Calculated properties

self-supporting (101)-cut sheet of tetragonal anatase (I41/amd) TiO2 made up of 6 layers of cations, 2×1 cell, bare, doped with 1 Zr for Ti per 39 Å² cell, dopants in the second cation layer by r²SCAN+rVV10 (remark: not checked against measurements) → mean effective co-ordination number of zirconium 5.9, average bond length around zirconium 2.054 Å, avg. Zr partial charge (Bader) 2.66 e, average change in bond vectors far from the dopants 0.01 Å